Calculations on a slab cut parallel to the (110) plane of IrYb (about 12 Å thick, with palladium in place of the outermost iridium) with HSE12 yield a work function of 3.0 eV.
With optB88-vdW, we obtain for the Na_Ca defect in antiperovskite TlCa₃N (1 out of 24) (remark: doubtful) a density of states within about 0.4 eV of the Fermi level of 0.682 states/eV per atom.
With HSE03, we obtain for the GaPd₂SrSi(100) surface (P4/nmm) (6.4 Å thick film) a density of states within about 0.2 eV of the Fermi level of 0.480 states/eV per atom.
With HISS, we obtain for a neutral Al vacancy (next to 8 Al and 2 Ru) in YRuAl11 (P-1) (26-atom cell) a density of states within about 0.4 eV of the Fermi level of 0.317 states/eV per atom.